compound & symmetry & system & experiment & theory & remark & result \\
\hline
LuZrPSe & R3m & - & - & PBEsol & - & bulk modulus 108 GPa \\
monoclinic ordered In₁.₅Al₀.₅S₃ & No. 8 & at 4 GPa & - & rVV10 & - & average volume per atom 21.5 Å^3/atom \\
orthorhombic NaAgTe & No. 67 & - & - & r²SCAN & doubtful: it relaxed to a cell whose proportions differ from the given one's by over 8% & transverse elastic wave velocity in the polycrystal 1.003 km s⁻¹; elastic Debye temperature θD 105.5 K \\
Li3IrO4 & Cmmm & - & - & vdW-DF2 & not the ground state & calculated Eg 0.00 eV \\
Fe3N2 & I4/mmm & - & - & PBEsol+SOC & not the ground state & calculated Eg 0.00 eV \\
GaSiCN & P3m1 & on the lattice of AlSiCN & - & LDA & - & calculated Eg 3.22 eV \\
MgCu2SiS4 & I-42m & +1.5% biaxial strain in the (001) plane & - & r²SCAN & - & lowest ω_opt(Γ) (< 0 if imaginary) 86.39 cm-1; orientationally averaged electronic relative permittivity εr,∞ 6.052; n∞ (orientational average) 2.460; birefringence n∥ − n⊥ relative to the optic axis 0.057 \\
orthorhombic ordered Al₂S₂Te₀.₅Se₀.₅ & No. 44 & - & - & PBEsol & - & ε(0) 7.9 \\
Pd4Se & P-421c & +3.6% uniaxial strain along [001], other dimensions held & - & r²SCAN & - & lowest ω_opt(Γ) (< 0 if imaginary) 63.07 cm-1 \\
trigonal VTiSi₂C₄ & No. 156 & - & - & BLYP & - & E_form -0.19 eV per atom \\
orthorhombic BiNO₂F₆ & No. 65 & - & - & HSEsol & - & calculated Eg 5.25 eV \\
rhombohedral YIr₂Zn & No. 160 & - & - & PBEsol & - & crystal density 12.05 g/cm³; mean nearest-neighbour distance 2.622 Å; cell length a 4.349 Å; length of lattice vector c 13.59 Å; average Ir-site bond length (6 nearest neighbors) 2.630 Å \\
cubic Hf₂CuIr & No. 225 & - & - & HSE06 & - & calculated Eg 0.00 eV \\
SrCdSi & I-4m2 & - & - & TM & - & DOS near EF (about ±0.2 eV) 0.537 states/eV per atom \\
WC-type tantalum mononitride & - & -1.5% biaxial strain in the (10-10) plane & unstrained TaN (ε, hexagonal B35): band gap = 0 eV (a metal, no gap) & HSE06 & doubtful & calculated Eg 0.23 eV \\
tetragonal Tl₂MnSnSe₄ & No. 121 & - & - & PBEsol & - & net magnetization 0.00 μ_B/atom \\
NaInSnO4 & I-4 & - & - & TASK & - & me* 0.49 m0 \\
NbWMo & P3m1 & - & - & r2SCAN+SOC & - & average volume per atom 16.4 Å^3/atom \\
Fe5Ni & P4/mmm & -3% uniaxial strain along [001] & - & PBEsol & not the ground state & DOS near EF (about ±0.2 eV) 1.060 states/eV per atom; spin polarization ratio near the Fermi energy 17.41 %; maximum local spin moment 2.363 Bohr magnetons; strain energy 7.924 meV/atom; uniaxial stress (tension positive) -7.188 GPa \\
Sr2AgAuO4 & C2/m & +1% biaxial strain in the (100) plane, other dimensions held & - & PBEsol+D3(BJ) & - & strain energy 1.495 meV/atom; average in-plane stress (tensile positive) 1.997 GPa \\
CuGaC4P4 & P-43m & - & - & r²SCAN & - & direction-averaged hole mass mh (harmonic mean) 1.266 m0; ω_max(Γ) of the simulation cell 1448 cm-1 \\
cubic TiTaNbIr & No. 216 & -1.5% biaxial strain in the (001) plane, other dimensions held & - & PET-MAD-S 1.6 (machine-learned potential) & - & strain energy 9.480 meV/atom; average in-plane stress (tensile positive) -6.394 GPa \\
rhombohedral B₅P₃Sb₂ & No. 160 & - & - & PET-MAD-S 1.6 (machine-learned potential) & - & average volume per atom 14.2 Å^3/atom \\
rhombohedral WNbS₂Se₂ & No. 160 & - & - & LDA & - & E_form -1.00 eV per atom \\